First-principles data

Formula & Space group & System & Theory & Computed minimum direct band gap [eV] \\
\hline
C5H3I2N & Fmm2 & ε_[100] = +0.75%, uniaxial & mTASK & 4.497 \\
yttrium scandium oxide YScO3 & Pmn2_1 & - & DFT-LDA & 2.143 \\